TaIr7 (Fm-3m), neutral Ta vacancy, 32-atom cell, Ir-rich
functional: r2SCAN
remark: doubtful
defect formation energy: 0.69 eV

Al3PtTi2 (#65)
functional: LDA
remark: doubtful: it includes the strain energy of another functional's geometry
energy of formation: -0.68 eV/atom

HfTa4Ti3Si4 (Amm2)
functional: PBEsol
bulk modulus: 186 GPa

AuLiP2 (#12), (010) facet, 8.0 Å slab
functional: PET-OMat-S (machine-learned potential)
surface energy: 0.66 J/m2

AgSc5SeS7 (#160)
functional: N12
hole mass (harmonic mean over directions): 0.880 m_e
energy of mixing from Sc5AgS8 and Sc5AgSe8 in the F-43m structure: 2.388 meV/atom

LaCuS2 (P3m1), (11-20) surface, 8.1 Å film
functional: TASK
electron affinity: 1.45 eV

InTi3 (#223), Cd_In, 1-in-8 replacement
functional: PBEsol
density of states within about 0.4 eV of the Fermi level: 1.359 states/eV per atom

NbPtGe (P-6m2), neutral Pt-on-Ge antisite, 36-atom cell
functional: MS0
density of states within about 0.4 eV of the Fermi level: 0.604 states/eV per atom

Pt2S3 (platinum sesquisulfide) (#12), P_S (site 3 of 3), 1-in-18 replacement
functional: rVV10
remark: doubtful
substitution energy: 0.19 eV

Ga4Ir2Sr3 (#12), (010) facet, 6.7 Å slab
functional: vdW-DF
density of states within about 0.2 eV of the Fermi level: 0.507 states/eV per atom

AlFe14Si (#123), neutral Va_Fe (site 4 of 5), 32 atoms/cell
functional: r2SCAN
mean outward shift of the defect site's first shell of neighbours: -0.104 Å
largest shift of a host atom: 0.105 Å

LaCa5N4 (#12), (010) facet, 5.4 Å slab
functional: PET-OMat-S (machine-learned potential)
surface energy: 0.88 J/m2

TaMo10 (C2/m), (100) surface, 11.2 Å film
functional: EAM (force field)
surface energy: 2.58 J/m2

Co4Rh (#187), Ru_Rh, with 25% ruthenium
functional: PBEsol
density of states within about 0.4 eV of the Fermi level: 1.121 states/eV per atom
spin polarisation near the Fermi level: -25.10 %
net spin moment of the cell: 26.84 μB
largest spin moment on one atom: 1.847 μB

SnAu8 (#139), (001) facet, 4.1 Å slab
functional: PBEsol
work function: 5.12 eV

TiSnS2Se2 (Cm), P substituting for S (site 3 of 3), 1 in 12
functional: r2SCAN+SOC
density of states within about 0.4 eV of the Fermi level: 0.278 states/eV per atom

ScNb2O6 (P21/c), (010) surface, 9.5 Å film
functional: r2SCAN
electron affinity: 4.15 eV

inverse spinel NiFe2O4 (Imma), Cu substituting for Ni, 1 in 4
functional: PBEsol
remark: doubtful
substitution energy: 0.75 eV

ordered In0.25Ga0.75Se0.75S0.25 (#6), nanosheet, thickness 1 layer
functional: r2SCAN+D4
calculated band gap: 2.33 eV

NiPtRu2 (#160), (11-20) facet, 6.7 Å slab
functional: SOGGA
work function: 4.68 eV

RhZrMg (#62), Ir_Rh, 1-in-8 replacement
functional: optB88-vdW
remark: doubtful: it includes the strain energy of another functional's geometry
substitution energy: -0.24 eV

Pd8SbP2 (#12), Ag_Pd (site 3 of 3), with 12.5% silver
functional: HISS
density of states within about 0.4 eV of the Fermi level: 0.261 states/eV per atom

Ga3PtRu2 (#65)
functional: MACE-MPA-0 (machine-learned potential)
energy of formation: -0.46 eV/atom

Ti6N5 (#12)
functional: r2SCAN
volume: 10.3 Å³/atom